Calculated properties

At the r2SCAN ΔSCF level, an In atom (neighbours O at 2.02, 2.16, 2.19, 2.21 and 2.25 Å; nearest metal Ga at 2.96 Å; 2.54 Å from the defect) at an O vacancy (charge +2; the missing O was bonded to 3 In and 1 Ga; nearest metals In at 2.1 Å, In at 2.5 Å, In at 2.5 Å, Ga at 2.8 Å and Ga at 3.7 Å) in non-crystalline In–Ga–Zn oxide with [In]:[Ga]:[Zn] = 3:2:1 (remark: not checked against measurements; a learned potential made the glass; without the cell's charged background, about 0.2 eV higher per unit of positive charge) shows a ΔE_B(In 3d) with respect to the pristine-film In average of 0.19 eV.
At the HSE06 ΔSCF on r2SCAN geometries level, an In atom (neighbours O at 2.03, 2.16, 2.28, 2.34 and 2.38 Å; H at 1.87 Å; nearest metal In at 3.17 Å; 1.87 Å from the defect) at interstitial H (charge -1; as H on metal; nearest metals In at 1.9 Å, In at 1.9 Å, Ga at 2.8 Å, Ga at 2.9 Å and In at 3.2 Å) in non-crystalline In–Ga–Zn oxide with [In]:[Ga]:[Zn] = 4:2:3 (remark: not checked against measurements; a learned potential made the glass; usually not the lowest form at this charge; without the cell's charged background, about 0.2 eV higher per unit of positive charge) shows a ΔE_B(In 3d) with respect to the pristine-film In average of 0.06 eV.
According to r2SCAN ΔSCF, an In atom (neighbours O at 2.04, 2.08, 2.17, 2.17 and 2.27 Å; nearest metal Zn at 3.06 Å) in non-crystalline In–Ga–Zn oxide with [In]:[Ga]:[Zn] = 5:1:6 (defect-free, quenched sample 1) (remark: not checked against measurements; a learned potential made the glass) has a ΔE_B(In 3d) with respect to the pristine-film In average of 0.00 eV.
According to PBEsol ΔSCF on HSE06 geometries, an In atom (bonded to 5 O at 2.16 to 2.38 Å and 1 N at 2.21 Å; bonded to the added N; 1.0 Å into the amorphous InGaZnO4 from the interface) at an O vacancy with added NH (charge 0; 1.2 Å into the amorphous InGaZnO4 from the interface) in a stack of all-amorphous Al₂O₃-on-InGaZnO₄ stack (remark: atoms' shifts narrowly missed their lab check; one small model of the interface) has an indium 3d binding energy minus its average over the interior of the amorphous InGaZnO₄ lacking the defect of -0.20 eV, an initial-state component of the In 3d binding-energy shift, referenced to the average peak position inside the pristine a-InGaZnO₄ of -0.28 eV and a final-state contribution to the In 3d core-level shift relative to the mean line inside defect-free amorphous InGaZnO₄ of 0.08 eV.
At the LAK ΔSCF on r2SCAN geometries level, an In atom (neighbours O at 2.07, 2.14, 2.14, 2.18 and 2.22 Å; nearest metal Zn at 3.04 Å) in non-crystalline In–Ga–Zn oxide with [In]:[Ga]:[Zn] = 1:3:6 (defect-free, quenched sample 3) (remark: not checked against measurements; a learned potential made the glass) shows a ΔE_B(In 3d) with respect to the pristine-film In average of 0.17 eV.
According to LAK ΔSCF on r2SCAN geometries, an In atom (neighbours O at 1.97, 2.11, 2.12, 2.23 and 2.26 Å; nearest metal Zn at 3.07 Å) in amorphous In-Ga-Zn oxide (In:Ga:Zn = 1:1:4) (defect-free, quenched sample 1) (remark: not checked against measurements; a learned potential made the glass) has a ΔE_B(In 3d) with respect to the pristine-film In average of -0.34 eV.
According to r2SCAN ΔSCF, an In atom (neighbours O at 2.06, 2.09, 2.09, 2.14 and 2.29 Å; nearest metal Ga at 2.94 Å; 2.35 Å from the defect) at an O vacancy (charge +2; the missing O was bonded to 3 In; nearest metals In at 2.3 Å, In at 2.5 Å, In at 2.7 Å, Ga at 3.2 Å and Ga at 3.6 Å) in low-density a-InGaZnO₄ model with ρ = 4.75 g·cm⁻³ (remark: not checked against measurements; a learned potential made the glass; without the cell's charged background, about 0.2 eV higher per unit of positive charge) has a ΔE_B(In 3d) with respect to the pristine-film In average of 0.53 eV.
At the r2SCAN ΔSCF level, an In atom (neighbours O at 2.06, 2.12, 2.13, 2.17 and 2.51 Å; nearest metal In at 3.12 Å; 2.24 Å from the defect) at an O vacancy (charge +2; the missing O was bonded to 4 In; nearest metals In at 2.2 Å, In at 2.5 Å, In at 2.6 Å, In at 2.6 Å and In at 3.7 Å) in non-crystalline In–Ga–Zn oxide with [In]:[Ga]:[Zn] = 10:1:1 (remark: not checked against measurements; a learned potential made the glass; without the cell's charged background, about 0.2 eV higher per unit of positive charge) shows a ΔE_B(In 3d) with respect to the pristine-film In average of 0.56 eV.